First-principles data

formula	functional	shortest distance across [Å]
film of chalcopyrite CuBS2(103) on cubic C(111)	r2SCAN+rVV10	1.65